DFT results

According to rev-vdW-DF2, trigonal GeBi2Sb2Te7 in P3m1 has a cell length a of 4.346 angstrom, a c of 23.82 angstrom, a density ρ of 6.935 g/cm³, a ⟨dNN⟩ of 3.055 angstrom, a shortest Te nearest-neighbour distance of 3.012 angstrom and a maximum first-shell Te–neighbour separation r_max of 3.271 angstrom.